DFT results

When Mg on B's site next to N on B's site in h-BN (P63/mmc) (at the measured lattice, charge +1) is calculated with r2SCAN meta-GGA, the net Bader charge of one nitrogen atom located 3.0 Å from the centre of the defect is -2.27 e, the net Bader charge of one nitrogen atom located 3.1 Å from the centre of the defect is -1.24 e, the B Bader charge averaged over 2 atoms located 3.1 Å from the center of the defect is 2.22 e, the net Bader charge of one boron atom located 3.4 Å from the centre of the defect is 2.22 e, the B Bader charge averaged over 2 atoms located 3.7 Å from the center of the defect is 2.21 e and the net Bader charge of one boron atom located 4.2 Å from the centre of the defect is 2.22 e.